At the r²SCAN on r²SCAN+rVV10 geometries level, an Al atom (bonded to 3 C, and to O of the surface) of intact adsorbed AlEt3 on non-crystalline Al₂O₃ carrying 7.2 OH per nm² of surface (coverage 0.90 per nm²) (remark: one small patch, and a learned potential made the glass; the surface is metastable, as it has a lower form) shows a Bader charge of Al (ground state) of 2.31 e, a Bader charge of Al (with the core hole, counting its charge) of 2.38 e and an adsorbate's gain of Bader electrons with the core hole (which overstates the charge transfer) of 0.14.

According to r²SCAN on r²SCAN+rVV10 geometries, a surface Al atom (bonded to 6 Ru and 3 Al, and to C and Ru of the adsorbate; level with the adsorbate-free surface's top heavy atom) beside intact adsorbed tricarbonyl(2,3-dimethylbutadiene)ruthenium on pristine RuAl(110) (coverage 1.00 per nm²) (remark: at best metastable, as a reacted form is lower) has a Bader charge of Al (ground state) of 1.93 e and a Bader charge of Al (with the core hole, counting its charge) of 0.55 e.

According to r²SCAN on r²SCAN+rVV10 geometries, an Al atom (in C2H6Al; bonded to 2 C, and to O and 2 Ru of the surface) of reacted AlMe3 (split into C2H6Al (on O and Ru) and CH3 (on Ru)) on (2×2)-O/Ru(0001) (0.25 ML, hcp hollow) (coverage 0.99 per nm²) (remark: other products may be lower) has a Bader charge of Al (ground state) of 2.25 e, a Bader charge of Al (with the core hole, counting its charge) of 1.99 e and an adsorbate's gain of Bader electrons with the core hole (which overstates the charge transfer) of 0.98.

At the r²SCAN+rVV10 level, Al single atom on free-standing 1L 1H-MoS₂ with three S column vacancies about one ring (where it lands) shows a Bader charge of Al of 1.19 e, a Hirshfeld moment of Al of 0.05 μB, a net spin moment of 1 μB and a shortest Al-Mo distance of 2.50 Å.

According to r2SCAN, the O-O pair (O_N–O_N) in wurtzite AlN (charge -2) (remark: leaves out electrons in basins with no nucleus) has a Bader charge of Al (one atom 4.4 Å from the defect's centre) of 2.40 e, a Bader charge of N (one atom 4.4 Å from the defect's centre) of -2.42 e, a Bader charge of N (one atom 4.5 Å from the defect's centre) of -2.42 e and a Bader charge of N (one atom 4.6 Å from the defect's centre) of -2.40 e.

According to r²SCAN+rVV10, Al/1H-WS₂ free-standing monolayer with two adjacent top-face S monovacancies (one Al atom) (where it lands from below) has a Bader charge of Al of 0.99 e, a Hirshfeld moment of Al of 0.00 μB, a net spin moment of 1 μB, a shortest Al-S distance of 2.55 Å and a shortest Al-W distance of 3.30 Å.

According to r²SCAN on r²SCAN+rVV10 geometries, a surface Al atom (bonded to 6 Ni and 2 Al, and to N of the adsorbate; 0.3 Å above the adsorbate-free surface's top heavy atom; one of 2 alike) beside intact adsorbed SiMe2(NMe2)2 on pristine NiAl(110) (coverage 1.08 per nm²) has a Bader charge of Al (ground state) of 1.62 e and a Bader charge of Al (with the core hole, counting its charge) of 0.16 e.

According to r2SCAN, Al interstitial in a-Ni₆₀Nb₄₀ (relaxed from the largest voids, mean over sites) (remark: a learned potential made the glass) has a Bader charge of Al (at the easiest hop's saddle) of 1.42 e, a Bader volume of Al (at the easiest hop's saddle) of 8.2 Å³, a magnetic moment of Al (at the easiest hop's saddle) of 0.0 μB and a distance from Al to its nearest atom (at the easiest hop's saddle) of 2.27 Å.